Pd3Co2AgIn2 intermetallic in R3m by r²SCAN => theoretical VBM–CBM gap 0.00 eV
PbCaTeO6 in P312 by HSE06 => theoretical VBM–CBM gap 3.49 eV
ordered In0.25Ga0.5Al0.25P in P-42m by PBEsol+D3 => theoretical VBM–CBM gap 1.37 eV
ScBr2I in C2/m by RS-DDH => theoretical VBM–CBM gap 4.28 eV
MoMnFeZn intermetallic in F-43m, keeping the MoMnFeAl lattice by PBEsol+DMFT => theoretical VBM–CBM gap 0.00 eV
MnAu6Ag2 in C2/m by HSE06 => theoretical VBM–CBM gap 0.00 eV
Ca4TeSF4 in Cmmm, +2.4% uniaxial strain along [010], other dimensions held by LDA => theoretical VBM–CBM gap 2.24 eV
rhodium gallium arsenide (Rh5GaAs) in P4/mmm, keeping the Pt5GaAs lattice by PBEsol => theoretical VBM–CBM gap 0.00 eV
GdRbSeS in P2/m, keeping the CsGdSeS lattice by HSE06 => theoretical VBM–CBM gap 2.65 eV
SrInGaO4 in Imma, on the lattice of BaInGaO4 by HSE06 => theoretical VBM–CBM gap 3.05 eV
ruthenium aluminum silicide (Ru3Al2Si) in Cmmm, (100) biaxial strain, ε = +3% by optB86b-vdW => theoretical VBM–CBM gap 0.00 eV
L21 Co2FeGe, (110) biaxial strain, ε = -3% by LAK => theoretical VBM–CBM gap 0.00 eV
W3Pd2 in I4/mmm, +1% biaxial strain in the (110) plane by r2SCAN+SOC => theoretical VBM–CBM gap 0.00 eV
Ca2MgAg4Ga3 intermetallic in P-4m2 by BLYP => theoretical VBM–CBM gap 0.00 eV
Ga5N2P2As in Imm2, +1% uniaxial strain along [010] by GW (G0W0 from r2SCAN) => theoretical VBM–CBM gap 1.47 eV
rubidium vanadium bromide (RbVBr3) in P6_3/mmc by WC => theoretical VBM–CBM gap 0.50 eV
zirconium molybdenum tin sulfide (ZrMoSn2S8) in C2/m by HSE06 => theoretical VBM–CBM gap 0.00 eV
AgIrPt4Al8 intermetallic in P2/m by LDA => theoretical VBM–CBM gap 0.00 eV
K3RbCl8F4 in I4/mmm by HSE06 => theoretical VBM–CBM gap 4.16 eV
Hg4SnSe2Te3 in R-3m by HSE06 => theoretical VBM–CBM gap 0.00 eV
LaCoSn6 in P4/mmm, at 1.5 GPa by r2SCAN+rVV10 => theoretical VBM–CBM gap 0.00 eV
strontium zinc fluoride (SrZnF4) in I4_1/a, (100) biaxial strain, ε = +1% by HSE06 => theoretical VBM–CBM gap 7.55 eV
XeC2O4F2 in C2/m, (100) biaxial strain, ε_∥ = -4.5%, ε_⊥ = 0 by HSE12 => theoretical VBM–CBM gap 5.22 eV
Ca6LiNa2N3Te3 in C2/m, keeping the Na2LiCa6N3Se3 lattice by PBEsol+D3 (remark: doubtful: the gap is so narrow that the bands may be crossed or inverted) => theoretical VBM–CBM gap 0.11 eV
C6H9FO4 in P2_12_12_1 by r2SCAN+D4 => theoretical VBM–CBM gap 4.61 eV
WC2 in R-3m by PBEsol => theoretical VBM–CBM gap 0.00 eV
BiKSTe in R3m, R3m-ordered, unlike-pair fraction 50% by HSE06 => theoretical VBM–CBM gap 1.87 eV
copper bismuth telluride (CuBiTe) in C2/c, keeping the AuBiTe lattice by PBEsol (remark: doubtful: it relaxed to a cell whose proportions differ from the given one's by over 8%) => theoretical VBM–CBM gap 0.00 eV
CrPt4CoP in P4/mmm, on the lattice of CrPt4PdP by HSE06 => theoretical VBM–CBM gap 0.00 eV
La3Rh4Sn4 intermetallic in Immm by r²SCAN => theoretical VBM–CBM gap 0.00 eV
BaMgAgGa intermetallic in R3m by r²SCAN => theoretical VBM–CBM gap 0.00 eV
Sc3Fe2Au intermetallic in P4/mmm by PBEsol => theoretical VBM–CBM gap 0.00 eV